Calculations on Ge3AsP2 [C2/m, #12] with rVV10 yield a bulk modulus B of 36 GPa. With PBEsol, we obtain for intermetallic Sc4Pt3Ga [R-3m, #166] a bulk modulus B of 132 GPa. Calculations on intermetallic Co2AgCu [P3m1, #156] with EAM (force field) yield a bulk modulus B of 141 GPa. With MACE-MPA-0 (machine-learned potential), we obtain for Y3LuS3O4 [Amm2] a bulk modulus B of 95 GPa. Calculations on the platinum zinc lead antimonide Pt6Zn2Pb3Sb [Pm, #6] with PBEsol yield a bulk modulus B of 120 GPa. With MACE-MPA-0 (machine-learned potential), we obtain for the barium copper oxide Ba2Cu2O3 [C2/m, #12] a bulk modulus B of 46 GPa. With PBEsol, we obtain for ScSeS [C2/m, #12] a bulk modulus B of 54 GPa. With PET-OMAD-S (machine-learned potential), we obtain for CaRu4Sn6 [I-42m] a bulk modulus B of 121 GPa. Calculations on Hf3CoGa3 [C2/m] with PBEsol yield a bulk modulus B of 142 GPa. Calculations on Zr8ZnCd3O2 [P1] with SevenNet-0 (machine-learned potential) (remark: doubtful: it relaxed to a cell whose proportions differ from the given one's by over 8%) yield a bulk modulus B of 73 GPa. Calculations on InGaNb2O8 [P2] with r2SCAN yield a bulk modulus B of 198 GPa. With MACE-MPA-0 (machine-learned potential), we obtain for intermetallic CuZn2Al [Pmmn, #59] a bulk modulus B of 84 GPa.